| compound | space group | case | theory | remark | result |
|---|---|---|---|---|---|
| SrCaMn$_{2}$O$_{6}$(010) surface | #26 | terminated by 2 O over O | r2SCAN+U | - | filled surface-state level above E$_{v}$ 0.12 eV; direction-averaged surface stress (tensile positive) 0.1 N/m |
| Cu$_{2}$SiSe$_{3}$ | #9 | Cu-site vacancy (VCu), 4a position with (x, y, z) = (0, 0.09, 0) | HSE06 | - | acceptor ionization energy (0/-1) 0.05 eV; trap depth E$_{c}$ − E$_{t}$ (0/-1) 1.35 eV |
| AcSF | #129 | Ce substitutional on Ac (CeAc) | r2SCAN with HSE06 band edges | - | ZPL (e⁻ capture at q = +1) 2.01 eV; reorganization energy for electron capture by the q = +1 defect 0.56 eV; ⟨ħω⟩ (e⁻ capture, initial q = +1) 32 meV; lower bound to the Huang-Rhys S factor for electron capture at a centre in charge state +1 17.4; classical electron capture barrier for charge state +1 0.92 eV; peak photon energy emitted if electron capture by the +1 charge state is radiative 1.44 eV |
| Pd$_{3}$S | #63 | isolated Al solute atom | r²SCAN | it replaces Pd | solution energy referenced to the solute chemical potential at saturation 1.30 eV; volume difference relative to the pure host -0.3 Å³ per solute atom |